Simulation summary

formula & space group & case & theory & remark & result \\
\hline
HfTaNbC3 & I4mm & (110) slab, thickness t = 9.1 Å & DFT (PBE) & - & density of states within about 0.2 eV of the Fermi energy 0.239 states/eV per atom \\
In2NSb & R3m & - & r2SCAN meta-GGA & - & density of states within about 0.2 eV of the Fermi energy 0.310 states/eV per atom; mean Fermi speed 5.451 10⁵ m/s \\
Ni2SbAs & P-6m2 & (11-20) slab, thickness t = 7.5 Å & r2SCAN meta-GGA & - & density of states within about 0.2 eV of the Fermi energy 0.549 states/eV per atom \\
B31 nickel monosilicide & - & (100) slab, thickness t = 5.2 Å & DFT (PBE) & - & density of states within about 0.2 eV of the Fermi energy 0.738 states/eV per atom \\
LaNi2Ge2 & I4/mmm & - & DFT (PBE) & - & density of states within about 0.2 eV of the Fermi energy 0.783 states/eV per atom \\
LaCu2 & P6/mmm & (10-11) slab, thickness t = 10.5 Å & AM05 & - & density of states within about 0.2 eV of the Fermi energy 0.783 states/eV per atom \\
A15 wolfram & - & - & DFT (PBEsol) & - & density of states within about 0.2 eV of the Fermi energy 0.300 states/eV per atom \\
CoFe & Pm-3m & (110) slab, thickness t = 4.0 Å & DFT (PBE) & - & density of states within about 0.2 eV of the Fermi energy 0.786 states/eV per atom; DOS spin polarization near E_F -52.67 %; highest spin moment of any atom 2.803 μB \\
hexagonal close-packed cadmium metal & - & (10-11) slab, thickness t = 11.9 Å & DFT (PBE) & doubtful: the cells may differ in a second way, such as a distortion that only some of them made, so their differences needn't come from the stated change & density of states within about 0.2 eV of the Fermi energy 0.364 states/eV per atom \\
MoSi2-type Ti2Zn & - & - & DFT (PBEsol) & - & density of states within about 0.2 eV of the Fermi energy 0.976 states/eV per atom; mean Fermi speed 2.778 10⁵ m/s \\
ferrous selenide (FeSe) & P4/nmm & 2D sheet, thickness of 2 layers & DFT-LDA & doubtful & density of states within about 0.2 eV of the Fermi energy 0.725 states/eV per atom \\
IrPd2NiGe2 & P-4m2 & (001) slab, thickness t = 6.4 Å & r2SCAN+rVV10 & - & density of states within about 0.2 eV of the Fermi energy 0.599 states/eV per atom \\
Si3C & - & (11-20)-cut slab, ~8 Å thick, outermost Si replaced by Sn & DFT (PBE) & - & density of states within about 0.2 eV of the Fermi energy 0.264 states/eV per atom \\
Pd & Fm-3m & - & r2SCAN meta-GGA & - & density of states within about 0.2 eV of the Fermi energy 2.062 states/eV per atom; mean Fermi speed 2.884 10⁵ m/s \\
FeCoNi2 & Pmmm & (110) slab, thickness t = 4.0 Å & DFT (PBEsol) & - & density of states within about 0.2 eV of the Fermi energy 1.048 states/eV per atom; DOS spin polarization near E_F -64.04 %; highest spin moment of any atom 2.753 μB \\
InSb & - & (100) film, about 12 Å thick, with As for the outermost Sb & DFT (PBE) & - & density of states within about 0.2 eV of the Fermi energy 0.445 states/eV per atom \\
CaPd2As2 & I4/mmm & (100) surface, 4.3 Å film & DFT (PBEsol) & - & density of states within about 0.2 eV of the Fermi energy 0.433 states/eV per atom \\
PtNiGa2 & P4/mmm & (110) slab, thickness t = 4.2 Å & DFT (PBE) & doubtful & density of states within about 0.2 eV of the Fermi energy 0.591 states/eV per atom \\
AgCuO2 & C2/m & (010) surface, 7.1 Å film & DFT-LDA & - & density of states within about 0.2 eV of the Fermi energy 0.704 states/eV per atom \\
fcc cobalt metal & - & (110) slab, thickness t = 5.0 Å & DFT-LDA & - & density of states within about 0.2 eV of the Fermi energy 1.147 states/eV per atom; DOS spin polarization near E_F -65.76 %; highest spin moment of any atom 1.788 μB \\
TaSiAs & P4/nmm & - & DFT-LDA & - & density of states within about 0.2 eV of the Fermi energy 0.248 states/eV per atom \\
iron monoantimonide (FeSb) & P6_3/mmc & - & DFT (PBE) & - & density of states within about 0.2 eV of the Fermi energy 1.030 states/eV per atom; mean Fermi speed 2.755 10⁵ m/s; DOS spin polarization near E_F -48.61 %; highest spin moment of any atom 1.595 μB \\
TaNbSi & - & (11-20) film, about 8 Å thick, with Ge for the outermost Si & DFT (PBE) & - & density of states within about 0.2 eV of the Fermi energy 0.820 states/eV per atom \\
Ta2Mo2AsP3 & Cm & (010) slab, thickness t = 8.3 Å & rev-vdW-DF2 & - & density of states within about 0.2 eV of the Fermi energy 0.598 states/eV per atom \\